DFT results

With optB86b-vdW, we obtain for BiGaO$_{3}$ (space group Cm, No. 8) a ΔH$_{f}$ of -1.66 eV per atom.
Calculations on olivine-type LiLuSiO$_{4}$ with the Bethe-Salpeter equation (on r2SCAN's bands) yield a S$_{1}$ exciton binding energy (BSE) of 1.195 eV and an energy difference ΔE between the first non-dark singlet state and the lowest singlet state of 0.000 meV.
With PBE, we obtain for LiZrSi (space group Pnma, No. 62) a theoretical density of 4.32 g/cm^3, a signed distance to the hull of all other phases (positive above) of 91 meV/atom, an E$_{coh}$ per atom of 4.66 eV per atom and an electronic DOS g(E$_{F}$) of 0.45 per eV per atom.
Calculations on WReCo2B2 (space group Pmn21) with r2SCAN yield a ΔH$_{f}$ of -0.31 eV per atom.
With r2SCAN+rVV10, we obtain for HgSe$_{3}$S$_{3}$ (space group P$\bar{1}$, No. 2) a first-step gravimetric O$_{2}$ capacity of 12.0 %.
With DD-r2SCANH with spin-orbit coupling, we obtain for AgCuBr2 (space group I-42d) a difference between the lowest direct and fundamental band gaps (E$_{dir}$ − E$_{g}$) in DD-r2SCANH of 0.00 eV.
With PBEsol with Hubbard-I f levels, we obtain for Tm$_{2}$In (space group P6$_{3}$/mmc, No. 194) a computed energy gap within Hubbard-I (either gapless or with a 4f level as a gap edge) of 0.0 eV.
Calculations on ordered Na$_{0.8}$Li$_{0.2}$F (space group I4/mmm, No. 139) with r2SCAN yield an electronic dielectric permittivity ε$_{el}$ (r2SCAN meta-GGA) of 1.84.